[r2SCAN+rVV10 with PBEsol's Born charges and ε∞] perovskite BaTiO3 with 2 Er for Ti and 1 O vacancy in 8 formula units, lowest arrangement found, stress-free, space group P1, pseudocubic axes a ≤ b ≤ c, single domain at 0 K and fixed strain (remark: this method missed its lab check): minimum principal static relative permittivity = 22.7, second-largest principal static dielectric constant = 27.0, static dielectric constant εs (largest principal component) = 28.2
[DFT (PBEsol)] bare Mo(110), band of the rock of CH2 bonded to C and two Mo (mixed with the twist of CH2 bonded to C and two Mo; one mode per cell) at the reacting site after the step Et* → CH2=CH2* + H* (earlier: Et is adsorbed alone), 1.1 nm² cell (remark: not checked against measurements; the product may have lower forms): IIR per cell (E ⊥ surface) = 0.2 km/mol
[rev-vdW-DF2//r2SCAN+rVV10] β-ZrF4(100) slab with one ZrF4 unit added, reaction Zr* + 4 F* + 4 Si(CH3)3(OCH3)(g) → Zr(OCH3)4(g) + 4 SiF(CH3)3(g) at the added Zr atom (originally bonded to 6 F), cell area 1.54 nm² (remark: r2SCAN+rVV10 missed its lab check on which materials etch): overall energy of reaction per atom etched = 1.14 eV
[r2SCAN meta-GGA] Si (space group Fd-3m), ordered alloy formed by replacing 1 out of every 16 Si atoms with Te, neutral Si15Te supercell, space group R3m, uniaxial tension along [111], all other stress components relaxed (remark: the cell distorts with no load, and only one orientation of that was followed; a metastable form, as the cell has a lower one with no load): interatomic distance for the most elongated Si–Si neighbor pair under 12.5% tensile strain = 2.663 Å, interatomic distance for the most elongated Si–Si neighbor pair under 15% tensile strain = 2.774 Å, interatomic distance for the most elongated Si–Si neighbor pair under 16.2% tensile strain = 2.851 Å, interatomic distance for the most elongated Si–Si neighbor pair under 16.9% tensile strain = 2.899 Å, interatomic distance for the most elongated Si–Si neighbor pair under 17.2% tensile strain = 2.935 Å, interatomic distance for the most elongated Si–Si neighbor pair under 17.5% tensile strain = 2.968 Å
[r2SCAN on r2SCAN+rVV10 geometries] clean, dimerized Si0.5Ge0.5(100) with p(2x2) dimer buckling, reacted AsH3 (split into AsH2 (on Si) and H (on Si)), adsorption density 0.82 nm⁻² (remark: one random arrangement of the alloy; other products may be lower): vacuum-level shift upon adsorption (vs. the adsorbate-free surface) = 0.02 eV
[r2SCAN meta-GGA] orthorhombic titanium silicide TiSi2 (space group Cmcm), Mo_{i} diffusion, b > c > a (remark: not checked against measurements): migration energy along [100] = 2.13 eV, migration energy in the (010) plane = 2.20 eV, upper bound on the 3D migration barrier = 3.43 eV, highest saddle-point energy along the Mo diffusion path relative to bulk Mo = 5.84 eV
[HSE06 on r2SCAN geometries] Rh atom inserted into amorphous LaAlO3, net charge -1, Fermi energy at midgap, cell average over ground-state sites (remark: not checked against measurements; a learned potential made the glass): E_sol (ref. free Rh atom) = -1.37 eV
[r2SCAN on r2SCAN+rVV10 geometries] β-Si3N4 (0001) with surface densities of 6.0 nm⁻² for NH2 and 6.0 nm⁻² for NH, Cl atom (in Cl3H5HfN3Ti; bonded to Ti; accepting 2 H bonds from N) of the adsorbed product of the step Hf-N-H* + TiCl4 → Hf-N-TiCl3* + HCl (earlier: HfCl4 binds at N-H and loses Cl as HCl, then NH3 replaces the grafted group's Cl with NH2, releasing HCl (three times)), adsorption density 0.67 nm⁻² (remark: the product may have lower forms): Cl Bader charge (ground state) = -0.74 e, Cl Bader charge (core-hole state, incl. hole charge) = 0.01 e, increase in the adsorbate's Bader electron population with the core hole (an overestimate of the charge transfer) = 0.15
[r2SCAN+rVV10] La2Si2O7 in non-crystalline form, reaction Si-O + HBr → Si-Br + H-O of one molecule with one Si-O bond, in the product, at one 1.7 Å Si–O bond picked for a low product, with the attacked Si bonded to 4 O, and the leaving O to 2 Si at 140° to the bond (remark: a learned potential made the glass; other bonds change too; the molecule splits at another bond first): net Bader charge of the silicon atom under attack = 3.07 e, Bader charge q(O) of the leaving atom = -1.53 e, atoms-in-molecules (AIM) net charge of the molecule's bromine = -0.71 e, Bader charge on the transferred H atom = 0.68 e
[PBEsol on HSE06 geometries] BN (space group F-43m), B on N's site, charge +1, spin 1/2, about Cs symmetry, nucleus: B with 3 N at 1.52 to 1.58 Å and 1 B at 1.61 Å, 1.61 Å from the atom with the most spin, mean of 2 alike (remark: the ground state is unsure): isotropic ¹¹B hyperfine coupling constant = 6.90 MHz, ¹¹B anisotropic hyperfine constant b (A∥ = a + 2b) = 5.40 MHz, ¹¹B quadrupolar coupling constant CQ = -1.57 MHz, spin-up minus spin-down electron count in the atom's Voronoi cell = 0.043 electrons
[HSE06 hybrid DFT] ordered inverse spinel zinc orthostannate (space group No. 91), Re atom occupying a Sn lattice site (remark: spin-orbit coupling matters here, and is left out; less sure for a partly filled d or f shell; the host's gap may be too narrow): trap level Et − Ev (3+/2+) = 1.01 eV, trap depth Ec − Et (3+/2+) = 2.30 eV, trap level Et − Ev (2+/+) = 1.69 eV, trap depth Ec − Et (2+/+) = 1.62 eV, trap level Et − Ev (+/0) = 2.43 eV, trap depth Ec − Et (+/0) = 0.88 eV
[DD-r2SCAN] 4H-SiC (space group P63mc), P on Si's site next to a vacancy of Si, on the hexagonal site of Si and the quasi-cubic site of Si, net spin 3 μB at charge 0 and 2 μB at charge -1, in a metastable form at charge 0 (remark: such values missed their lab check): full width at half maximum of the emission band at 0 K for electron capture at charge 0 = 0.32 eV, PL FWHM (0 K, hole capture, initial charge -1) = 0.38 eV
[optB86b-vdW on r2SCAN geometries] tetragonal tungsten silicide WSi2 (space group I4/mmm), vacancy-assisted palladium migration, substitutional on the Si site, paired with V_Si (remark: the same calculation in r2SCAN missed its lab check; may not be converged with the cell's size): activation energy for diffusion with a frozen-in vacancy concentration = 0.73 eV
[r2SCAN+rVV10] wurtzite-phase ZnO(0001) after fluorination, with 5.6 bridging F per nm², etch step *ZnF + HF(g) → *ZnF-F + H (on 1 O), where F is shared with Zn and Zn (HF splitting its H-F bond), Zn site with starting neighbours O 1.93 Å, O 1.93 Å, O 1.94 Å, F 2.07 Å, cell area 1.08 nm² (remark: not checked against measurements; the polar slab has an unscreened field): E_ads of the reactant (negative if bound) = -1.02 eV, ΔE (separated reactants → product) = -0.38 eV
[r2SCAN+rVV10//rev-vdW-DF2] bond-breaking step that turns adsorbed SiFN(CH3)2 into adsorbed SiN(CH3)2 plus fluorine adatom on Si/Ti-terminated Ti5Si3(0001) (remark: the same calculation in rev-vdW-DF2 missed its lab check; run without spin, with rev-vdW-DF2's change with spin added; the program warned about an electronic state; the barrier may be too low, as DFT didn't follow the whole path): reaction barrier measured from the adsorbed reactant = 0.39 eV
[r2SCAN-D4/SMD//B3LYP-D4] reaction of H3PO4 with WO2(OH)–OWO2OH (model compound for WO3) that cleaves the W–O linkage in aqueous solution, 4 additional explicit water molecules, 1 M etchant, pathway in which the metal first binds the incoming group (remark: this method missed its lab check; the vibrations don't confirm a saddle; includes the metal's uptake of water; the metal may hold too few waters; forms with a further bridge, which can be much lower, were left out): activation free energy from the separated reactants to the first transition state (W–O bond formation) at 25 °C = -21.7 kJ mol⁻¹